Simulation summary

formula  space group  functional  result
C2H8Br3CuNO  P-1  r²SCAN+rVV10  2p orbital population per N atom (occupied states) 3.9; occupied N 2p band centre relative to the VBM -8.11 eV; 1s orbital population per H atom (occupied states) 0.6; occupied H 1s band centre relative to the VBM -6.47 eV; 3d orbital population per Cu atom (occupied states) 9.5; occupied Cu 3d band centre relative to the VBM -2.06 eV
CoSr2BaO5  I4/mcm  r²SCAN+U  5p orbital population per Ba atom (occupied states) 5.9; occupied Ba 5p band centre relative to the VBM -11.34 eV; 3d orbital population per Co atom (occupied states) 6.7; occupied Co 3d band centre relative to the VBM -5.84 eV; 2p orbital population per O atom (occupied states) 5.2; occupied O 2p band centre relative to the VBM -2.43 eV
GaZr3  I4/mmm  r2SCAN meta-GGA  4d orbital population per Zr atom (occupied states) 3.1; occupied Zr 4d band center relative to the Fermi level -1.55 eV; 4s orbital population per Ga atom (occupied states) 1.2; occupied Ga 4s band center relative to the Fermi level -6.79 eV; 4p orbital population per Ga atom (occupied states) 2.5; occupied Ga 4p band center relative to the Fermi level -2.39 eV
CuBiF6  R-3  r²SCAN+U  2p orbital population per F atom (occupied states) 5.6; occupied F 2p band centre relative to the VBM -2.84 eV
K2CsIBr4  C2/c  r²SCAN+rVV10  4p orbital population per Br atom (occupied states) 5.6; occupied Br 4p band centre relative to the VBM -1.48 eV
Sr2Zn4Ga3Ge  P-4m2  r2SCAN meta-GGA  4s orbital population per Ge atom (occupied states) 1.7; occupied Ge 4s band center relative to the Fermi level -8.30 eV; 4p orbital population per Ge atom (occupied states) 3.4; occupied Ge 4p band center relative to the Fermi level -2.96 eV
diarsenic trisulfide (As2S3)  R-3m  r²SCAN+rVV10  4s orbital population per As atom (occupied states) 1.9; occupied As 4s band centre relative to the VBM -10.26 eV; 4p orbital population per As atom (occupied states) 2.6; 3p orbital population per S atom (occupied states) 4.4; occupied S 3p band centre relative to the VBM -3.30 eV
U3MnLi4Se8  R-3m  r2SCAN meta-GGA  3d orbital population per Mn atom (occupied states) 5.3; occupied Mn 3d band center relative to the Fermi level -3.95 eV; 6d orbital population per U atom (occupied states) 2.2; 5f orbital population per U atom (occupied states) 3.0; occupied U 5f band center relative to the Fermi level -0.83 eV; 4p orbital population per Se atom (occupied states) 4.7